compound	theory	remark	hole barrier [eV]
a-Al2O3/crystalline Nb3HfC4 interface, interfacial oxygen 2 nm⁻²	r2SCAN with HSE06 band edges	a learned potential made the glass; doubtful	3.03
a-Al2O3/crystalline IrZn interface	r2SCAN with HSE06 band edges	a learned potential made the glass; doubtful	3.60
crystalline TaTiN2 on amorphous HfO2	r2SCAN with HSE06 band edges	a learned potential made the glass; doubtful	4.472
amorphous Ca0.6Ti0.4O1.4 on 4H-SiC	r2SCAN with hybrid band edges	a learned potential made the glass	2.957